## MgLa2Y [No. 99]
MACE-MPA-0 (machine-learned potential) results
mean atomic volume: 32.6 Å³ per atom

## NbWCN [I41md]
PET-OMat-S (machine-learned potential) results
mean atomic volume: 11.0 Å³ per atom